First-principles data

Q: What does DD-PBE0 on HSE06 geometries give for H at an interstitial site adjacent to a Mg-on-Zr substitution (H(i)–Mg(Zr)) in m-ZrO2 (charge 0, spin 1/2, about C1 symmetry, nucleus: Zr with 7 O at 2.05 to 2.31 Å, 2.12 Å from the atom with the most spin) (remark: this charge is never the stable one; the isotropic part lacks core polarization)?
A: The ⁹¹Zr anisotropic hyperfine coupling constant b (A∥ = a + 2b) is 0.44 MHz.

Q: What does r2SCAN on HSE06 geometries give for Y on Zr's site next to Y on Zr's site in HfZrO4 (Pc) (polar orthorhombic phase, Hf and Zr in alternate (001) planes, charge -1, spin 1/2, about C1 symmetry, nucleus: Zr with 7 O at 1.98 to 2.27 Å, 3.09 Å from the atom with the most spin) (remark: this charge is never the stable one; the isotropic part lacks core polarization; in a test radical the isotropic part was over 25% off the all-electron value)?
A: The ⁹¹Zr anisotropic hyperfine coupling constant b (A∥ = a + 2b) is -0.34 MHz.